Q: What does GGA-PBEsol give for a neutral Mn-on-Pd antisite (site 5 of 5) in Mn3Pd12Sb [P4/mmm] (32-atom cell, from the pure elements)?
A: The formation energy is 0.5 eV.